Computed values

crystal, system, method, remark, result
clean Ni(111), "surface Ni atom (bonded to H and 9 Ni, and to C of the adsorbate; level with the adsorbate-free surface's top heavy atom; one of 2 alike) beside the adsorbed product of the step ZnEt2 → ZnEt* + Et*, at a coverage of 1.20/nm²", RPBE ΔSCF on r2SCAN+rVV10 geometries, "its lab check passed, but had no case like this; the product may have lower forms; about the mean of a spin-split line", Ni 2p3/2 core-level shift with respect to the substrate line -0.16 eV
"NiSi(010) (clean surface, Pnma indexing, b = shortest axis)", "surface Ni atom (bonded to 4 Si, and to 2 C of the adsorbate; 0.1 Å above the adsorbate-free surface's top heavy atom) beside intact adsorbed RuCp2, at a coverage of 0.89/nm²", r2SCAN ΔSCF on r2SCAN+rVV10 geometries, "its lab check passed, but had no case like this; the thin slab distorts; the surface is metastable, as it has a lower form; partly dissociated, with a bond stretched by over 18%", "Ni 2p3/2 core-level shift with respect to the substrate line -0.74 eV; Ni 2p3/2 XPS shift due to initial-state effects, measured from the substrate's own peak -0.73 eV; Ni 2p3/2 XPS shift due to final-state effects, measured from the substrate's own peak -0.01 eV"